compound; space group; case; theory; mean surface energy [J/m²]; mean tensile surface stress averaged over directions [N/m]
sulvanite Cu3NbSe4(111) surface; #215; outermost layer Nb, subsurface 4 Se and, on the other side, outermost layer 3 Cu, subsurface 4 Se; r2SCAN; 0.65; 0.3
Fe3Co4Ga(100) surface; #123; outermost layer FeCo2Ga, subsurface Fe2Co2 and, on the other side, outermost layer Fe2Co2, subsurface FeCo2Ga; r2SCAN; 2.50; 2.3